Calculated properties

## PbSe, sheet
r2SCAN results
mean electron mass: 0.14 electron masses